DFT results

The (10-10) surface of Sc2Pd3Al (P-3m1) (7.8 Å film) was studied in DFT-r2SCAN, where its DOS within ~0.2 eV of E$_F$ equals 0.616 states/eV per atom.
Sn substituting for Fe in cubic BaFeO3 (Pm-3m) (1 in 8) was studied in PBEsol+DMFT, where its largest local d moment surviving at long times in the paramagnet equals 4.172 Bohr magnetons and its largest equal-time local magnetic moment of any d shell equals 4.273 Bohr magnetons.
Ba$_2$In$_3$Bi$_2$(100) surface (C2/m) (11.5 Å thick layer) was studied in HSE12s (remark: doubtful: it includes the strain energy of another functional's geometry), where its surface energy γ equals 0.4 J/m2.
A neutral S vacancy (site 6 of 10) in TaMo$_4$S$_{10}$ (Cm) (30-atom host supercell) was studied in r2SCAN+SOC, where its DOS within ~0.4 eV of E$_F$ equals 0.245 states/eV per atom.